compound; symmetry; system; functional; result
D1a WNi4; -; +1.5% biaxial strain in the (110) plane; r²SCAN; "near-Fermi-level density of states (DOS, window half-width ≈ 0.2 eV) 0.898 states/eV per atom; E_strain 5.527 meV/atom; mean in-plane stress σ∥ (positive = tensile) 5.160 GPa"
As1 Cu3 Te4; I-42m, no. 121; -; rVV10; near-Fermi-level density of states (DOS, window half-width ≈ 0.2 eV) 0.390 states/eV per atom
Cd3SnS3Se; P4/mmm; on the lattice of Cd3ZnS3Se; HSE; near-Fermi-level density of states (DOS, window half-width ≈ 0.2 eV) 0.099 states/eV per atom
intermetallic NbPd2Au; R-3m, no. 166; on the lattice of VPd2Au; DFT-LDA; "near-Fermi-level density of states (DOS, window half-width ≈ 0.2 eV) 0.695 states/eV per atom; ⟨vF⟩ 5.575 10⁵ m/s"
BaNiPdP4; I-4m2; -1% uniaxial strain along [100]; r2SCAN+rVV10; "near-Fermi-level density of states (DOS, window half-width ≈ 0.2 eV) 0.335 states/eV per atom; E_strain -0.272 meV/atom; uniaxial stress (tension positive) 0.133 GPa"
Br4 I2 Nb1 Tl2; I4/mmm, no. 139; -; MS2; near-Fermi-level density of states (DOS, window half-width ≈ 0.2 eV) 0.924 states/eV per atom
In2GaS; Cmcm; -1% biaxial strain in the (010) plane; HSE; "near-Fermi-level density of states (DOS, window half-width ≈ 0.2 eV) 0.283 states/eV per atom; mean in-plane stress σ∥ (positive = tensile) -1.025 GPa"
Hf3Ge2; P4/mbm; -3.6% biaxial strain in the (001) plane, other dimensions held; HSE; "near-Fermi-level density of states (DOS, window half-width ≈ 0.2 eV) 0.446 states/eV per atom; E_strain 60.75 meV/atom; mean in-plane stress σ∥ (positive = tensile) -15.55 GPa"